Computed values

crystal; symmetry; case; method; remark; result
pristine Pt(111); -; ordered monolayer of the alcohol C12H26O (R-OH → RO* + ½ H2, R = dodecyl), 2-molecule cell, 4.28 molecules/nm²; r2SCAN+rVV10 on rev-vdW-DF2 geometries; "this kind of calculation missed its lab check; such changes were mostly too negative"; coating-induced work function change -0.94 eV
Cu2 O1; Pn3̄m; complex of a N substitutional on O and a N substitutional on O, ground-state structure at each charge state q; DD-r2SCAN; "the spin is unsure; not checked against measurements"; "(0/−1) defect level above the top of the valence band 0.51 eV; pressure coefficient of the (0/-1) charge transition level with respect to the valence band edge -3 meV/GPa; d[EC − ε(0/-1)]/dP 24 meV/GPa"
Si0.5Ge0.5(100)-(2×1), with one H on each dimer atom, then modified (added HF: 3.3 per nm²); -; recoil ejection of H from the surface, kick along the outward normal to the H atom, which has 1 H-Ge bond to the surface and lies 1.79 Å below the highest atom, 1.22 nm² cell at 0 K, one trajectory after a recoil of 3.356 eV; r2SCAN molecular dynamics; -; "restoring force on the hydrogen atom at t = 2.25 fs 2.78 eV/Å; restoring force on the hydrogen atom at t = 5.28 fs 2.23 eV/Å; restoring force on the hydrogen atom at t = 9.82 fs 0.68 eV/Å; restoring force on the hydrogen atom at t = 16.24 fs 0.27 eV/Å; restoring force on the hydrogen atom at t = 24.46 fs 0.10 eV/Å"
Al3 Zr1; I4/mmm; freestanding (001) thin film (t = 2.8 nm), D0₂₃-type film of 19 atomic planes, Al termination on both sides, surface cut 2.14 Å above the first Al/Zr plane beneath, T = 300 K, I ∥ [010]; PBEsol + non-self-consistent spin-orbit coupling on rescaled r2SCAN geometries; not checked against measurements; "ballistic electrical conductance per unit transverse length 16.7 G₀/nm; G_ballistic/A 0.464 ×10¹⁵ S/m²; area-normalized ballistic conductance relative to bulk 1.05; relative conductivity σ/σ_bulk (constant-τ approximation, same τ for both) 0.951"
interstitial H in amorphous In-Ge oxide (In:Ge = 5:1); -; 155-atom sample no. 5; HISS; "a learned potential made the glass; not checked against measurements"; "Ec − E(+1/-1) between the ground-state sites of the two charge states (q = -1: hydride only) -0.72 eV; (+1/-1) charge transition level below the conduction band minimum, between the most stable site of each charge state -0.42 eV"
O-terminated TiN(111) (1 ML of O on the sites of the next N layer, with H on one third of the O atoms); -; "Hf atom (in C8H27HfN4; bonded to 4 N, and to O of the surface) of reacted Hf(NMe2)4 (turned into C8H27HfN4 (with H3 from the slab, on O)), adsorbate coverage of 0.62 per nm²"; r2SCAN ΔSCF on r2SCAN+rVV10 geometries; "its lab check passed, but had no case like this; an idealized termination; its calibration, in a metal, may not carry over; other products may be lower; less sure for a transition metal in a compound"; Hf 4f7/2 core-level binding energy relative to EF (calibrated against one experimental peak) 17.06 eV
Al1 As1; F4̄3m; pulled along [100] under a steady isostatic pressure of 4 GPa, otherwise free to deform, stress and strain zeroed after pressurization; r²SCAN; past the first instability in r2SCAN; "ε_trans along [010] at ε_axial = +27.5% -5.9 %; ε_trans along [010] at ε_axial = +30% -6.3 %; ε_trans along [010] at ε_axial = +32.5% -7.1 %; ε_trans along [010] at ε_axial = +35% -8.1 %"
Se-substituted tetragonal ZrO₂ (P42/nmc) with Se on 3.12% of the anion sites; -; Zr₃₂O₆₂Se₂ supercell, cell shape and volume relaxed to zero stress; HSE06 on r2SCAN+rVV10 geometries; "not checked against measurements; the tetragonal cell is distorted, and is tetragonal only on average"; theoretical band gap (counting any defect levels) 3.4 eV
hydroxylated α-Al2O3(0001), with 15.3 bridging OH per nm²; -; "reaction O-Al(OMe)2* + H2O → O-Al(OH)(OMe)* + MeOH (co-reactant's ligand exchange; following O-H* + Al(OMe)3 → O-Al(OMe)2* + MeOH; the grafted Al is bonded to one O and two OH of the surface), 1.37 nm² cell"; r2SCAN+rVV10; not checked against measurements; "adsorption energy E_ads of the reactant (negative = exothermic) -0.76 eV; energy of the separated products relative to the separated reactants 0.08 eV; reaction energy from separated reactants to separated products at the most favorable site found -0.04 eV; E(adsorbed products before desorption) − E(separated reactants) -0.44 eV; ΔE for desorption of the volatile product 0.52 eV"
HfSi(210) surface reaction SiBr₂Cl₂* → SiBrCl₂* + Br* (Si-terminated slab, cell edges b < c < a); -; -; harmonic transition-state theory on RPBE//rev-vdW-DF2; -; "log10 of the reverse rate constant in s⁻¹ at 300 °C, per site at unit coverages -7.7; log10 γ at 300 °C, γ = reaction probability per gas-surface collision -8.2"
adatom of phosphorus on the ZrSi₂(021) surface terminated by silicon atoms; -; cell axes with c < a < b, P density 1.6 nm⁻², most stable configuration; rev-vdW-DF2; -; "P vib. freq. (fixed host, min. of 3 modes) 125 cm⁻¹; P vibrational frequency (second highest of three modes, frozen lattice) 268 cm⁻¹; ν_max(P) (highest of 3 modes, fixed host) 315 cm⁻¹"
the reaction HCOOH* → HCOO* + H* on Mo(321) precovered with 1.8 acac per nm²; -; 1.67 nm² cell, acac: acetylacetonate; rev-vdW-DF2; "this method missed its lab check on clean surfaces' barriers; the layer has a lower arrangement that the search missed; the clean surface's cell may differ in width"; transition-state destabilization relative to the clean surface, both energies referenced to the gas (positive = less stable) -0.14 eV
Si at the Σ = 19 (331)[11̄0] symmetric tilt boundary in face-centered cubic Al; -; sitting substitutionally on Al positions, solute excess counted as 5.75 solute atoms per nm²; r2SCAN + Landauer transport; "this method missed its lab check on pure metals' clean boundaries; may not be converged"; "solute-induced increase in specific grain boundary resistance 0.011 fΩ m²; ASR (area-specific resistance) 0.384 fΩ m²; average reflection probability R 34.5 %; Landauer conductance per unit cross-sectional area 0.8985 ×10¹⁵ S/m²"
amorphous SiO₂ surface with 1.4 free OH/nm²; -; "etch step (*O)2Si(OH)2 + H2O(g) → (*O)Si(OH)3 + *OH (H2O breaking the Si-O back bond, with a neighbouring group of the surface as the proton's relay; once the site has reacted with 1 H2O), Si site, reactant r(Si-O) = 1.61, 1.62, 1.63, 1.63 Å, rupture of the 1.63 Å bond, A_cell = 1.45 nm²"; r2SCAN+rVV10; "one patch of a glass that a learned potential made; one site of one small amorphous model; the surface is metastable, as it has a lower form"; "position of the slab's highest filled level prior to reaction, with the vacuum level set to zero -7.64 eV; vacuum-aligned LUMO level of the starting slab -1.88 eV; Δμ⊥ per cell (initial surface → adsorbed products, outward positive) -0.13 e Å"
the second transition state in the aqueous cleavage of the Si-Ge bond of SiH2(GeH3)-GeH3 (a cluster model of SiGe) by HF2⁻; -; "1 further explicit water, etchant at 1 mol/L, associative path; at this point: Si-Ge breaks and 2 H transfers"; B3LYP-D4/C-PCM; -; "Si(central)–Ge(leaving) bond length 3.825 Å; modulus of the imaginary frequency ωi 1518 cm⁻¹"
reaction Al(EtCp)I2* → Al(EtCp)I* + I* on Al/Ir-terminated IrAl(110); -; -; harmonic transition-state theory on optB88-vdW//rev-vdW-DF2; "the same calculation in rev-vdW-DF2 missed its lab check on barriers; an adsorbate's ring lies on the surface, and has nearly left its metal; DFT didn't follow the whole path"; "lg(k_fwd/s⁻¹) at 200 °C 11.8; lg(k_fwd/s⁻¹) at 300 °C 11.9; lg(k_fwd/s⁻¹) at 400 °C 12.0; log10 of the reverse rate constant in s⁻¹ at 300 °C, per site at unit coverages 8.7"